Sn2GeSi(0 0 1) in P2_1/m, 7.0 Å film, hydrogen-capped by r2SCAN => distance between the film's outermost nuclei other than H 4.323 Å, shortest distance between two atoms other than H 2.388 Å